Task: estimate the isotropic Eliashberg theory in r2SCAN result for TiVN (P4/nmm).
Answer: superconducting transition temperature from isotropic Eliashberg theory 0.1 K